First-principles data

* low-density a-InGaZnO4 (ρ = 5.24 g/cm³), O atom (neighbours Ga at 1.93 Å (which has 4 O), In at 2.20 Å (5 O), In at 2.26 Å (5 O), In at 2.28 Å (5 O); 2.64 Å from the defect) at an O vacancy holding one H (charge -1; as H on metal; the missing O was bonded to 2 In and 1 Ga; nearest metals Ga at 1.8 Å, In at 2.2 Å, In at 2.5 Å, Ga at 3.2 Å and In at 3.5 Å): r²SCAN (remark: such values missed their lab check; a learned potential made the glass; metals trap two of the electrons, and in HSE06 such forms are almost never as stable as charge +1; includes a lasting rearrangement of the glass; the sign means little, as η is near 1) quadrupole coupling C_Q of ¹⁷O 2.24 MHz, field-gradient asymmetry η 0.99